Simulation summary

| Crystal | System | Functional | Remark | Estimated residual outward kinetic energy of HfF3 after escape, for a recoil energy of 30.52 eV [eV] |
|---|---|---|---|---|
| reconstructed clean monoclinic HfO2(001) in which each replaced O then gave way to 2 F, at 2.8 per nm² | recoil ejection of HfF3 from the surface, kick along the outward normal to the entire HfF3 group with the ligands it shares with neighbours, 4 Hf–O and 3 F–Hf surface bonds, Hf 1.60 Å beneath the top atom, cell area 1.06 nm², 0 K | r²SCAN molecular dynamics | not checked against measurements | 1.63 |